Calculated properties

Crystal	Symmetry	Functional	Enthalpy of formation [eV/atom]
sodium niobium oxide NaNb3O6	#71	HSE	-2.56
copper tantalum sulfide CuTa2S4	#62	r²SCAN+D4	-1.11
LiH5C3O4	#14	r²SCAN+rVV10	-0.93
Pd-Cu compound Pd7Cu	#225	GGA-PBEsol	-0.04
RbSbTe2	R-3m	r²SCAN+rVV10	-0.61
yttrium molybdenum fluoride YMoF6	#148	r²SCAN+U	-3.60
Hf-Ir-In compound Hf4Ir2In5	#55	r²SCAN	-0.54
In3SbO7	#63	HSE	-1.52